transition-state theory on rev-vdW-DF2//r²SCAN+rVV10 predicts that the reaction O-H* + SbBr3 → O-SbBr2* + HBr (first ligand exchange) on hydroxylated (101) surface of α-cristobalite SiO₂, 4.9 OH nm⁻², all single silanols (1.63 nm² cell) (remark: r2SCAN+rVV10 missed its lab check on barriers; a higher saddle may lie on the way; the products lie above the transition state) has a log10[k(300 °C)/s⁻¹], starting from the adsorbed state of 6.6 and a log10[k(400 °C)/s⁻¹], starting from the adsorbed state of 7.5.